crystal & symmetry & system & theory & remark & result \\
\hline
rhombohedral ordered Cd0.5Hg0.5S0.5Se0.5 & R3m & neutral mercury on the selenium site, 28-atom supercell, -3% in-plane biaxial strain, (0001)-oriented in the ordered crystal's frame, pure-element reservoirs & PET-OMat-S (machine-learned potential) & - & defect formation energy 1.98 eV \\
hexagonal NaSrAs(10-10) surface & P-62m & 6.7-Å-thick slab & PW91 & doubtful: it includes the strain energy of another functional's geometry & surface energy 0.68 J/m² \\
MgZn2O3 & Cm & Cd substituting for Zn (site 2 of 4), 1 in 12 & DFT (PBEsol) & - & lattice constant a 11.84 Å; lattice constant b 3.279 Å; lattice constant c 7.693 Å; mean distance from the doped site to its 4 nearest neighbours 2.169 Å; change in volume per atom 1.838 % \\
monoclinic ordered H2Cd0.5Zn0.5O2 & P2/m & - & r2SCAN+D3(BJ) & - & energy of formation -1.22 eV per atom \\
orthorhombic Ti4TaNb2Al9 & Pmmm & - & DFT-LDA & - & energy of formation -0.36 eV per atom \\
orthorhombic RuNbO4 & Cmmm & neutral ruthenium vacancy, 24 atoms per supercell & r2SCAN meta-GGA & - & mean outward shift of the defect site's first shell of neighbours 0.196 Å; largest shift of a host atom 0.297 Å \\
Pt2Mo-type VNi2 & Immm & - & r2SCAN meta-GGA & - & density of states within about 0.2 eV of the Fermi level 0.809 states/eV per atom; mean Fermi velocity 3.657 10⁵ m/s \\
tetragonal Li4NH & I4_1/a & carbon on the nitrogen site, substitution level 1/10 & DFT (PBEsol) & - & net spin moment of the cell 1 μB; largest spin moment on one atom 0.434 μB \\